Formula & Space group & Case & Method & Remark & Result \\
\hline
ScPdP & Pnma & - & DFT-LDA & - & calculated HOMO-LUMO energy gap ΔE_HL 0.000 eV \\
HfGeS & P4/nmm & point defect Ga_Ge, 1 in 8 & GGA-PBEsol & - & calculated HOMO-LUMO energy gap ΔE_HL 0.000 eV \\
Bi2Ca2RbCs & P4mm & point defect V_Cs⁰, 24-atom cell & SOGGA11-X & doubtful & calculated HOMO-LUMO energy gap ΔE_HL 1.326 eV; total magnetization of the cell 1 μB \\
Zn2Cd4S5Te & P3m1 & - & DFT-LDA & - & calculated HOMO-LUMO energy gap ΔE_HL 0.105 eV \\
Al4Ga2N3P3 & Cm & point defect Cd_Ga (4-fold site), 1 in 4 & GGA-PBEsol & - & calculated HOMO-LUMO energy gap ΔE_HL 0.000 eV \\
BiLa2SbTe2 & P-4m2 & point defect W_Bi, 1 in 4 & HSE12 & - & calculated HOMO-LUMO energy gap ΔE_HL 0.000 eV; largest on-site spin moment 3.029 μB \\
RbGaBiH & P3m1 & Se substituting for Bi, 1 in 9 & HSE06 hybrid DFT & - & calculated HOMO-LUMO energy gap ΔE_HL 0.000 eV \\
Ga7AsSb6 & Imm2 & - & DFT-LDA & - & calculated HOMO-LUMO energy gap ΔE_HL 0.000 eV \\
wolframite-type MoNiO4 & - & point defect Fe_Mo, 1 in 4 & HISS & not the ground state & calculated HOMO-LUMO energy gap ΔE_HL 1.214 eV; total magnetization of the cell 10 μB; largest on-site spin moment 2.981 μB \\
ordered Sn0.375Ge0.4375Si0.1875 & Pm & point defect V_Ge⁰ (site 2 of 7), 32-atom cell & GGA-PBEsol & - & calculated HOMO-LUMO energy gap ΔE_HL 0.000 eV \\
PtBa3O4 & I4/mmm & point defect Fe_Pt, 1 in 4 & HSE06 hybrid DFT & - & calculated HOMO-LUMO energy gap ΔE_HL 1.874 eV; total magnetization of the cell 2 μB; largest on-site spin moment 2.128 μB \\
Fr2AsCl5 & I4mm & point defect V_Cl⁰ (site 1 of 2), 32-atom cell & GGA-PBEsol & - & calculated HOMO-LUMO energy gap ΔE_HL 1.020 eV \\